DFT results

With r²SCAN with HSE06 band edges, we obtain for Ca-site Er (ErCa) in Ca2Ti3O8 (C2/m) (in the growth limit that most favours this defect) (remark: further charges may be stable) a formation energy with Fermi level at valence band top (charge +1) of -3.97 eV.

With r²SCAN+U, we obtain for a columbite nickel niobate(010) slab (6 O termination above Ni) a filled surface states above valence top of 0.15 eV and a tensile surface stress averaged over directions of -0.8 N/m.

With r2SCAN, we obtain for a CeNi4Si(001) slab (Cmmm) (Ni2Si termination above CeNi2) a work function of 4.93 eV.

With HSE06, we obtain for a random mixed crystal of Ca0.125Y0.875VO3 (Pnma) a calculated band gap of 1.43 eV.

With HSE06, we obtain for vacancy-assisted diffusion of substitutional N on Si sites in 4H-silicon carbide (1+ charge state) (remark: In r2SCAN a form with the empty site further from the guest, or the host further rearranged, lies up to 0.9 eV below the lowest compact form; In r2SCAN the search met a form with two or more host atoms on other elements' sites, 7.3 eV under the path's top; The program warned of excitonic_instability at the lowest form or on the highest hop, so an electronic state may not be the lowest; At the highest saddle the closed shell isn't the lowest electronic state; In earlier runs, with structures that HSE06 relaxed itself, its barrier was 7.64 eV, so r2SCAN's may not suit this or the later methods; this method missed its lab check) a migration barrier (within the (0 0 1) plane) of 7.28 eV.

With r2SCAN, we obtain for the (100) surface of Sr2AgCuO4 (P4/mmm) (ending in half a plane of SrAg over 2 O) a tensile surface stress averaged over directions of -0.2 N/m.

With r²SCAN+rVV10, we obtain for the (001) surface of Ba3GeO (I4/mcm) (ending in half a plane of Ba2O over BaGe) a work function of 2.35 eV.

With r2SCAN, we obtain for a ScRuP(11-21) slab (P-62m) (2 P termination above 2 Sc) a work function of 4.07 eV.